Simulation summary

1. wurtzite GaN co-doped with Zn (16.7% of cation sites) and Sn (16.7% of cation sites), fully relaxed, single Ga32Zn8Sn8N48 SQS: DFT-LDA (remark: the same calculation in r2SCAN+rVV10 missed its lab check; the gap is narrow, which makes responses unsure) optical permittivity perpendicular to c 6.86, optical permittivity along c 7.07
2. unmodified HfO2(001) in the monoclinic phase, ordered monolayer of the phosphonic acid C2H7O3P (R-PO(OH)2 → RPO3H* + H*, R = ethyl, H* on a surface anion), 3.79 molecules/nm², 1 per cell: rev-vdW-DF2 (remark: this kind of calculation missed its lab check) monolayer thickness (from the uncoated surface's top atom to the molecules', not counting H) 3.9 Å